Calculated properties

## cubic TiTaMnIr (F-43m, no. 216)
rMS-RPBEl results
remark: doubtful
highest spin moment of any atom: 0.000 Bohr magnetons